At the r2SCAN meta-GGA level, the (310) facet of Nb4MoSb4 (space group I4/m, No. 87) (Sb (out of NbSb) termination above Nb, Sb, Nb (out of NbSb) and Mo) shows an outer atoms move out from slab middle (Sb) of 0.32 Å.
According to r²SCAN+rVV10, the (100) surface of BaTe (space group Pm-3m) (ending in half a plane of Te over Ba) has an outer atoms move out from slab middle (Te) of -0.33 Å.
At the r2SCAN meta-GGA level, the (100) facet of Th3Si2 (space group P4/mbm, No. 127) (half a layer of Th termination above Si) shows an outer atoms move out from slab middle (Th) of -0.21 Å.
According to r2SCAN meta-GGA, the (110) facet of B2 AuZn (space group Pm-3m, No. 221) (AuZn termination above AuZn) has an outer atoms move out from slab middle (Au) of 0.00 Å and an outer atoms move out from slab middle (Zn) of 0.04 Å.
According to r2SCAN meta-GGA, the (103) facet of LuCo2Ge2 (space group I4/mmm, No. 139) (Co termination above Ge) has an outer atoms move out from slab middle (Co) of -0.41 Å.
According to r2SCAN meta-GGA, the (311) facet of CdSe (space group Fm-3m, No. 225) (half a layer of Se termination above Cd) has an outer atoms move out from slab middle (Se) of 0.18 Å.
According to r2SCAN meta-GGA, the (10-11) facet of hcp Y (Y termination above Y) has an outer atoms move out from slab middle (Y) of -0.09 Å.
At the r2SCAN meta-GGA level, the (001) facet of LiBa2ReN4 (space group P2_1/m, No. 11) (Ba termination above LiN) shows an outer atoms move out from slab middle (Ba) of -0.24 Å.
At the r2SCAN meta-GGA level, the (10-10) facet of γ-MnS (space group P6_3mc, No. 186) (MnS termination above MnS) shows an outer atoms move out from slab middle (S) of 0.13 Å and an outer atoms move out from slab middle (Mn) of -0.56 Å.
According to r²SCAN+rVV10, the (001) facet of PtGe2Te2Se2 (space group C2/m, No. 12) (Se termination above GeTe) has an outer atoms move out from slab middle (Se) of 0.02 Å.
At the r2SCAN meta-GGA level, the (101) facet of AgHg2GaS4 (space group I-42m, No. 121) (half a layer of Ag termination above S) shows an outer atoms move out from slab middle (Ag) of -1.00 Å.
According to r²SCAN+U, the (100) facet of pseudobrookite Fe2TiO5 (Fe2TiO5 termination above Fe2TiO5) has an outer atoms move out from slab middle (Ti) of -0.14 Å and an outer atoms move out from slab middle (Fe) of -0.06 Å.
At the r²SCAN+U level, the (10-11) facet of Ca4NiO6 (space group R-3c, No. 167) (half a layer of Ni termination above O) shows an outer atoms move out from slab middle (Ni) of -0.12 Å.
According to r2SCAN meta-GGA, the (100) facet of EuAl3(BO3)4 (space group C2, No. 5) (O termination above half a layer of O, AlB, half a layer of O and O) has an outer atoms move out from slab middle (O) of 0.06 Å.
According to r²SCAN+rVV10, the (10-11) surface of Sr3Se2S (space group P-3m1) (ending in half a plane of Sr over Se, Sr and S) has an outer atoms move out from slab middle (Sr) of -0.08 Å.
According to r²SCAN+rVV10, the (10-10) facet of ZrI3 (space group P6_3/mcm, No. 193) (I termination above ZrI) has an outer atoms move out from slab middle (I) of 0.02 Å.
At the r²SCAN+U level, the (110) surface of Ca2MnO4 (space group I4/mmm) (ending in half a plane of O over Ca2MnO2) shows an outer atoms move out from slab middle (O) of -0.27 Å.
According to r2SCAN meta-GGA, the (210) surface of NbFeP (space group Pnma) (ending in P over Nb) has an outer atoms move out from slab middle (P) of 0.00 Å.
At the r²SCAN+rVV10 level, the (010) surface of Al(OH)2Br·2H2O (space group C2/c) (ending in 2 H over 2 O) shows an outer atoms move out from slab middle (H) of -0.23 Å.
According to r2SCAN meta-GGA, the (10-10) facet of MoN (space group P6_3/mmc, No. 194) (N termination above 2 Mo) has an outer atoms move out from slab middle (N) of -0.12 Å.
At the r2SCAN meta-GGA level, the (130) facet of SiO2 (space group C2/m, No. 12) (O termination above Si) shows an outer atoms move out from slab middle (O) of -1.14 Å.
At the r2SCAN meta-GGA level, the (100) surface of LaRhSn2 (space group Cmcm) (ending in LaRhSn2 over LaRhSn2) shows an outer atoms move out from slab middle (Rh) of -0.16 Å.
At the r2SCAN meta-GGA level, the (001) surface of Nb4FeSi (space group P4/mcc) (ending in half a plane of FeSi over 4 Nb) shows an outer atoms move out from slab middle (Fe) of 0.08 Å and an outer atoms move out from slab middle (Si) of -0.12 Å.
At the r2SCAN meta-GGA level, the (101) facet of tetragonal Nb5Ge3 (half a layer of Ge termination above Nb) shows an outer atoms move out from slab middle (Ge) of -0.21 Å.